In experiments on unstrained CdTe (F-43m), the thermal conductivity is 6 W/(m K) (298 K, approximate value). Within PBEsol, zinc-blende CdTe (F-43m) (-1% uniaxial strain along [111]) is found to have a basal-plane (⊥ c) lattice thermal conductivity at T = 300 K of 6.109 W/mK and a c-axis phonon thermal conductivity κ_ph at T = 300 K of 6.409 W/mK.